DFT results

[DFT-r2SCAN] TiTaAl6 (Cmmm, orthorhombic), +1.5% biaxial strain in the (010) plane: density of states within about 0.2 eV of the Fermi energy = 0.297 states/eV per atom, strain energy = 6.635 meV atom⁻¹, mean in-plane stress σ∥ (positive = tensile) = 4.412 GPa
[DFT-PBEsol] PbCaTi2O6 (P4/mmm, tetragonal), at 1.5 GPa: lattice parameter a = 3.868 angstrom, lattice parameter c = 7.747 angstrom, crystallographic density Dx = 6.288 g/cm^3, mean nearest-neighbour (NN) spacing = 2.082 angstrom, shortest bond length from Ti to its first coordination sphere = 1.898 angstrom, maximum distance from Ti to its first-shell neighbors = 1.976 angstrom
[PBE+D3(BJ)] SnSTe (P21/m, monoclinic), +3% biaxial strain in the (010) plane: maximum distance from Sn to its first-shell neighbors = 2.983 angstrom, (010) out-of-plane strain = -1.915 %
[MACE-MPA-0 (machine-learned potential)] Ag3CuAu8 (C222): formation energy per atom = 0.12 eV atom⁻¹
[DFT-r2SCAN] PbSn4Te5 (I4/mmm, tetragonal), +1% biaxial strain in the (100) plane: cell volume per atom = 33.4 Å3/atom
[DFT-PBEsol] Fe4RhCo3 (P4/mmm, tetragonal): density of states within about 0.2 eV of the Fermi energy = 0.814 states/eV per atom, spin polarization around the Fermi energy = -60.97 %, maximum local spin moment = 2.824 Bohr magnetons
[DFT-PBE] ZrNb2N3 (P-3m1, trigonal), at 8 GPa: density of states within about 0.2 eV of the Fermi energy = 0.394 states/eV per atom
[GFN1-xTB (tight binding)] ZrWS4 (P2/m, monoclinic), at 1 GPa (remark: doubtful: it relaxed to a cell whose proportions differ from the given one's by over 8%): density of states within about 0.2 eV of the Fermi energy = 0.887 states/eV per atom
[DFT-PBEsol] In3Al2P3As2 (Cm), +0.75% biaxial strain in the (001) plane: harmonic mean of the directional hole effective masses = 0.172 mₑ, strain energy = 0.942 meV atom⁻¹, mean in-plane stress σ∥ (positive = tensile) = 0.843 GPa
[PET-OMat-S (machine-learned potential)] YRe2SiC (Cmcm, orthorhombic), -1.5% uniaxial strain along [100]: cell volume per atom = 15.6 Å3/atom
[r2SCAN+D3(BJ)] CsCuF2 (R-3m, rhombohedral): effective mass of electrons = 0.52 mₑ
[PBEsol+U] CsAuF2 (R-3m, rhombohedral): cell volume per atom = 18.9 Å3/atom
[DFT-PBEsol] ZrTi2PdSi4 (Pm, monoclinic), -1.5% uniaxial strain along [010]: cell volume per atom = 15.4 Å3/atom
[DFT-PBE] Al2TaNbO8 (Cm): harmonic mean of the directional hole effective masses = 2.946 mₑ
[DFT-PBE] Zn4SnGeSi2N8 (P1, triclinic): cell volume per atom = 11.6 Å3/atom
[DFT (LDA)] Y5InN6 (C2/m, monoclinic), on the lattice of Sc5InN6: calculated minimum vertical band gap = 0.624 eV